DFT results

* monoclinic TaCo<sub>2</sub>Te<sub>3</sub> [P2<sub>1</sub>/m]: HSE06 calculated band gap 0.0 eV
* tetragonal TaPd<sub>6</sub>Zn [P4/mmm]: AM05 density of states within about 0.4 eV of the Fermi level 0.499 states/eV per atom
* trigonal NaLiCuF<sub>6</sub>(11-20) surface [P312], film thickness 5.0 Å: r²SCAN+D3(BJ)-ATM (remark: doubtful: it includes the strain energy of another functional's geometry) surface energy 0.5 J/m²
* CrPdAs [P-62m]: PBEsol+DMFT largest lasting moment of a d shell in the paramagnet 3.321 μB, largest instantaneous moment of a d shell 3.599 μB
* monoclinic ScAgF<sub>4</sub> [P2<sub>1</sub>/c]: HSE06 formation energy -3.2 eV per atom
* tetragonal Mg<sub>2</sub>Sc<sub>3</sub>Cu(110) surface [P4/mmm], film thickness 4.6 Å: r2SCAN work function 3.3 eV
* GdTi7C8 [Fmmm], close pair: HSE06 density of states within about 0.4 eV of the Fermi level 0.162 states/eV per atom, spin polarisation near the Fermi level 1.08 %, net spin moment of the cell 13.84 μB, largest spin moment on one atom 6.900 μB
* trigonal Ga<sub>3</sub>N<sub>2</sub>P [P3m1]: TM density of states within about 0.4 eV of the Fermi level 0.062 states/eV per atom
* monoclinic MgHgTeSe [Pm]: HSE12s (remark: doubtful: it includes the strain energy of another functional's geometry) energy of mixing from MgHgTe2 and MgHgSe2 in the Pmn21 structure 16.82 meV/atom
* Mn2ZrWO8 [Cmmm]: HSE06 (remark: not the ground state) calculated band gap 2.5 eV
* tetragonal Hf<sub>4</sub>ZrFe<sub>5</sub>(101) surface [P4/mmm], film thickness 9.1 Å: MACE-MPA-0 (machine-learned potential) surface energy 2.4 J/m²
* orthorhombic CrNiP(010) surface [Pnma], film thickness 3.5 Å: PBEsol (remark: not the ground state) surface energy 2.3 J/m²
* tetragonal AuAgIn [I4mm], neutral missing In atom (v<sub>In</sub>), 27-atom simulation cell, with respect to the elemental phases: r2SCAN formation energy 0.6 eV
* VCo3 [P63/mmc], (0001) surface, 6.0 Å film: r2SCAN (remark: doubtful) work function 5.0 eV
* monoclinic Ag<sub>2</sub>HgSiS<sub>3</sub>Te [Cm]: HSE06 formation energy -0.3 eV per atom
* orthorhombic SrTcO<sub>3</sub> [Imma], neutral missing O atom (v<sub>O</sub>) (4-fold site), 30 atoms per supercell: r2SCAN mean outward shift of the defect site's first shell of neighbours -0.329 Å, largest shift of a host atom 0.331 Å
* PtPdTe2Se2 [P21/c], (010) surface, 13.0 Å film: r2SCAN work function 5.0 eV
* triclinic KMgSbBr<sub>5</sub>Cl [P1]: OFR2 energy of mixing from KMgSbCl6 and KMgSbBr6 in the P312 structure -0.462 meV/atom
* CaPt2In [P63/mmc], (10-10) surface, 7.9 Å film: mBEEF (remark: doubtful: it includes the strain energy of another functional's geometry) surface energy 1.2 J/m²
* 9R-BaRuO3 [R-3m], Pb substituting for Ru (site 2 of 2), 1 in 6: r2SCAN lattice constant a 5.785 Å, lattice constant c 23.18 Å, mean distance from the doped site to its 6 nearest neighbours 2.456 Å, change in volume per atom 8.791 %
* orthorhombic Cd<sub>4</sub>HgS<sub>5</sub>(100) surface [Imm2], film thickness 8.3 Å: r2SCAN calculated band gap 1.8 eV
* Fe2Bi3SbF16 [Cm]: HSE06 mean distance from Bi to its 8 nearest neighbours 2.435 Å, mean distance from Sb to its 8 nearest neighbours 2.420 Å
* orthorhombic Zr<sub>2</sub>ZnN(100) surface [Cmcm], film thickness 8.1 Å: r²SCAN+SOC surface energy 2.1 J/m²
* tetragonal CuMn<sub>4</sub>GaSe<sub>8</sub> [I-4m2]: PBEsol lattice constant a 7.330 Å, lattice constant c 10.37 Å